monoclinic HfO<sub>2</sub>, C–vacancy complex (C<sub>O</sub>–Va<sub>O</sub>), defect charge 0, O sites with CN = 3 (host O–Hf 2.04–2.14 Å) and CN = 4 (host O–Hf 2.14–2.25 Å) by r²SCAN → net atomic charge from Bader analysis for one Hf atom 3.3 Å from the center of the defect 2.58 e, net atomic charge from Bader analysis for one O atom 3.3 Å from the center of the defect -1.34 e, net atomic charge from Bader analysis for one O atom 3.4 Å from the center of the defect -1.31 e, net atomic charge from Bader analysis for one O atom 4.0 Å from the center of the defect -1.35 e, net atomic charge from Bader analysis for one O atom 4.7 Å from the center of the defect -1.30 e, net atomic charge from Bader analysis for one O atom 5.0 Å from the center of the defect -1.32 e
Ir(111) (clean surface), Hf atom (in Cl3Hf; bonded to 3 Cl, and to 3 Ir of the surface) of the adsorbed product of the step HfCl4 → HfCl3* + Cl*, adsorbed at an areal density of 0.98/nm² by r2SCAN on r2SCAN+rVV10 geometries (remark: the product may have lower forms) → ground-state Bader charge of Hf 2.13 e, q<sub>Bader</sub>(Hf) with the core hole (hole charge included) 1.92 e, adsorbate Bader electron gain in the core-hole state (overstates charge transfer) 1.00
amorphous HfO2 between TiN(001) electrodes with 5.2 more O per nm², Hf atom (bonded to 6 O at 2.00 to 2.31 Å and 1 F at 2.08 Å; bonded to the added F; 3.2 Å into the amorphous HfO2 from the electrode's outer plane) at interstitial F (2.5 Å into the amorphous HfO2 from the electrode's outer plane) in a stack by r²SCAN (remark: one small model of the interface; the stack has a lower, rebuilt form; includes a wider rearrangement of the stack; atoms move off their sites) → ground-state Bader charge of Hf 2.72 e, core-hole-induced increase in on-site electron occupation for bands within about 1 eV of E<sub>F</sub> 0.10
amorphous Si3N4 with 4.3 NH2 and 4.3 NH per nm², Hf atom (bonded to 4 I, and to 2 N of the surface) of intact adsorbed HfI4, coverage 0.86 per nm² by r2SCAN on r2SCAN+rVV10 geometries (remark: one small patch, and a learned potential made the glass; the surface is metastable, as it has a lower form; at best metastable, as a reacted form is lower) → ground-state Bader charge of Hf 2.15 e
α-cristobalite SiO<sub>2</sub>(101) with 4.9 Q³ silanols/nm², Hf atom (in HfI3; bonded to 3 I, and to 2 O of the surface) of the adsorbed product of the step O-H* + HfI4 → O-HfI3* + HI, adsorbed at an areal density of 0.61/nm² by r2SCAN on r2SCAN+rVV10 geometries (remark: the product may have lower forms) → ground-state Bader charge of Hf 2.24 e, q<sub>Bader</sub>(Hf) with the core hole (hole charge included) 2.10 e, adsorbate Bader electron gain in the core-hole state (overstates charge transfer) 0.26
TiN (Fm-3m), Hf on Ti's site at the top of the slip by 1/2[1-10] on (110) by r²SCAN → hafnium Bader net charge at the nearest site to the fault plane 2.07 e, distance between hafnium and its closest atom, for Hf on the site nearest the fault plane 2.055 angstrom, Bader charge on Hf in the bulk-like region far from the fault 2.19 e, d<sub>NN</sub>(Hf) far from the fault 2.152 angstrom, relaxation volume far from the fault 5.1 Å³
ordered Hf<sub>0.5</sub>Zr<sub>0.5</sub>O<sub>2</sub> (Pc), C–F complex (C<sub>O</sub>–F<sub>O</sub>), polar orthorhombic phase, alternating Hf and Zr (001) layers, charge state -1, one O site coordinated by 2 Hf (2.12–2.24 Å) and 2 Zr (2.15–2.26 Å), the other by 2 Zr (2.03–2.16 Å) and 1 Hf (2.13 Å) by r²SCAN → net atomic charge from Bader analysis for one Hf atom 1.8 Å from the center of the defect 2.53 e, net atomic charge from Bader analysis for one Zr atom 1.8 Å from the center of the defect 2.47 e, net atomic charge from Bader analysis for one O atom 2.5 Å from the center of the defect -1.34 e, net atomic charge from Bader analysis for one Zr atom 2.7 Å from the center of the defect 2.51 e, ⟨q<sub>Bader</sub>⟩ over 2 O atoms at 2.7 Å from the defect centre -1.33 e, net atomic charge from Bader analysis for one O atom 2.9 Å from the center of the defect -1.33 e
InGaZnO<sub>4</sub> (P2/m), Hf–Li complex (Hf<sub>In</sub>–Li<sub>Zn</sub>), Ga and Zn ordered in rows, charge 0, on the In site with 6 O at 2.17 to 2.23 Å, atom: Hf with 7 O at 2.03 to 2.35 Å, part of the defect by r²SCAN → ground-state Bader charge of Hf 2.65 e